Simulation summary

substitutional P on the Sc site at the Σ5 (310)[001] symmetric tilt grain boundary in L1₂-ordered Al3Sc, one solute atom per 1.06 nm²
functional: DFT-PBEsol
remark: not checked against measurements; the solute relaxes over 1 Å off that site
energy change on moving the solute from a substitutional site in bulk Al3Sc to the most stable segregation site: -1.48 eV